Simulation summary

Crystal	System	Functional	Remark	Smallest pseudocubic lattice constant [Å]	bpc (apc ≤ bpc ≤ cpc) [Å]	Maximum pseudocubic lattice parameter [Å]
tetragonal (P42/nmc) HfO2 with La on 12.5% of the cation sites and compensating vacancies on 3.12% of the O sites	clamped to the polar phase's (001) plane at -2% biaxial strain, in its own lowest orientation, one quasi-random Hf28La4O62 cell	LDA	not checked against measurements; the tetragonal cell is distorted, and is tetragonal only on average	4.948	5.107	5.185
P21/c monoclinic phase of Hf₀.₅Zr₀.₅O₂ with Mg dopants at 3.12% of cation sites and charge-neutralizing O vacancies at 1.56% of sites	clamped to the polar phase's (001) plane at -2% biaxial strain, in its own lowest orientation, one quasi-random Zr16Hf15MgO63 cell	r²SCAN+rVV10	not checked against measurements	4.937	5.137	5.351
Ge:ZrO₂ in the monoclinic P21/c structure at 6.25% cation substitution, the dopants filling consecutive adjacent cation planes normal to the polar phase's c axis	stress-free, Zr30Ge2O64 cell	r²SCAN+rVV10	not checked against measurements	5.124	5.154	5.348
monoclinic (P21/c) Hf0.5Zr0.5O2 with Y on 18.8% of the cation sites and compensating vacancies on 4.69% of the O sites	stress-free, one quasi-random Hf13Zr13Y6O61 cell	r²SCAN+rVV10	-	5.187	5.217	5.327
In,Ta:ZrO₂, orthorhombic Pbcn, 6.25% In + 6.25% Ta on cation sites	stress-free, one quasi-random Zr28In2Ta2O64 cell	r²SCAN+rVV10	not checked against measurements	5.001	5.185	5.639
antipolar Pbca-Hf₀.₅Zr₀.₅O₂ with 6.25% of the host cations replaced by lanthanum and 1.56% of the oxygen sites left vacant to compensate	clamped to the polar phase's (001) plane at +2% biaxial strain, in its own lowest orientation, one quasi-random Hf15Zr15La2O63 cell	r2SCAN	not checked against measurements	4.982	5.179	5.404
monoclinic (P21/c) HfO2 with Ti on 6.25% of the cation sites	clamped to the polar phase's (001) plane at +1% biaxial strain, in its own lowest orientation, one quasi-random Hf30Ti2O64 cell	r²SCAN+rVV10	not checked against measurements	5.048	5.190	5.274
antipolar Pbca-ZrO₂ with 3.12% of the host cations replaced by manganese and 1.56% of the oxygen sites left vacant to compensate	stress-free, one quasi-random Zr31MnO63 cell	r2SCAN	not checked against measurements	5.044	5.111	5.266
antipolar orthorhombic (Pbca) HfO2 with Al on 6.25% of the cation sites and compensating vacancies on 1.56% of the O sites	clamped to the polar phase's (111) plane at 0% biaxial strain, in its own lowest orientation, one quasi-random Hf30Al2O63 cell	r²SCAN+rVV10	not checked against measurements	4.983	5.022	5.198
P21/c-phase Hf₀.₅Zr₀.₅O₂ doped with yttrium (6.25% of cations), with oxygen vacancies on 1.56% of oxygen sites for charge compensation and on another 3.12% without compensation	stress-free, one quasi-random Hf15Zr15Y2O61 cell	PBEsol	not checked against measurements; an electronic state is unsure	5.136	5.200	5.291
monoclinic (P21/c) ZrO2 with Sc on 6.25% of the cation sites and compensating vacancies on 1.56% of the O sites	clamped to the polar phase's (001) plane at +2% biaxial strain, in its own lowest orientation, one quasi-random Zr30Sc2O63 cell	LDA	not checked against measurements	5.108	5.115	5.305
Sr-substituted ZrO₂ in the tetragonal P42/nmc structure (6.25% of cation sites, filled layer by layer in adjacent planes normal to the polar phase's c axis) with charge-balancing vacancies on 3.12% of the O sublattice	stress-free, Zr30Sr2O62 cell	r²SCAN+rVV10	not checked against measurements; the tetragonal cell is distorted, and is tetragonal only on average	5.130	5.148	5.176
monoclinic (P21/c) Hf0.5Zr0.5O2 with Zn on 3.12% of the cation sites and compensating vacancies on 1.56% of the O sites	clamped to the polar phase's (001) plane at -2% biaxial strain, in its own lowest orientation, one quasi-random Zr16Hf15ZnO63 cell	r²SCAN+rVV10	not checked against measurements	4.937	5.138	5.354
monoclinic (P21/c) Hf0.5Zr0.5O2 with Ce on 12.5% of the cation sites	stress-free, one quasi-random Hf14Zr14Ce4O64 cell	r²SCAN+rVV10	-	5.174	5.244	5.331
m-HfO₂ (P21/c)	clamped to the polar phase's (001) plane at -1% biaxial strain, in its own lowest orientation	PBEsol	not checked against measurements	4.968	5.176	5.301
antipolar Pbca-Hf₀.₅Zr₀.₅O₂ with 6.25% of the host cations replaced by gadolinium and 1.56% of the oxygen sites left vacant to compensate	clamped to the polar phase's (001) plane at +3% biaxial strain, in its own lowest orientation, one quasi-random Hf15Zr15Gd2O63 cell	PBEsol	not checked against measurements	4.907	5.204	5.417
tetragonal (P42/nmc) HfO₂:Gd with Gd at a cation-site fraction of 6.25% and compensating V_O at an O-site fraction of 1.56%	clamped to the polar phase's (111) plane at -2% biaxial strain, in its own lowest orientation, one quasi-random Hf30Gd2O63 cell	r2SCAN	not checked against measurements; the tetragonal cell is distorted, and is tetragonal only on average	5.091	5.121	5.242
yttrium-doped ZrO₂ in the polar Pca2_1 phase, Y on 6.25% of cation sites with compensating V_O on 1.56% of O sites	clamped to the polar phase's (001) plane at -3% biaxial strain, in its own lowest orientation, one quasi-random Zr30Y2O63 cell	PBEsol	not checked against measurements	4.914	5.107	5.330
tetragonal HfO₂ in P42/nmc with Si at 3.12% of the cation sites and uncompensated O vacancies at 3.12% of the O sites	stress-free, one quasi-random Hf31SiO62 cell	HSE06	not checked against measurements; the tetragonal cell is distorted, and is tetragonal only on average	5.051	5.069	5.189
P21/c monoclinic phase of HfO₂ with Co dopants at 3.12% of cation sites and charge-neutralizing O vacancies at 1.56% of sites	stress-free, one quasi-random Hf31CoO63 cell	HSE06	not checked against measurements	5.131	5.167	5.301
HfO₂ (Pbcn, SG 60) with erbium at 6.25% of cation sites, charge neutrality being kept by oxygen vacancies at 1.56% of oxygen sites	stress-free, one quasi-random Hf30Er2O63 cell	r2SCAN	not checked against measurements	4.940	5.233	5.718
monoclinic (P21/c) HfO2 with Ti on 12.5% of the cation sites	clamped to the polar phase's (111) plane at +2% biaxial strain, in its own lowest orientation, one quasi-random Hf28Ti4O64 cell	r2SCAN	not checked against measurements	4.913	5.103	5.272
tetragonal (P42/nmc) Hf0.5Zr0.5O2 with Y on 12.5% of the cation sites, Ge on 6.25% of the cation sites and compensating vacancies on 3.12% of the O sites	stress-free, one quasi-random Hf13Zr13Y4Ge2O62 cell	LDA	not checked against measurements	5.035	5.069	5.084
orthorhombic HfO₂ (Pbcn, nonpolar) doped with 3.12 cation% Ta and 1.56 anion% N	stress-free, one quasi-random Hf31TaO63N cell	r²SCAN+rVV10	not checked against measurements	4.897	5.199	5.713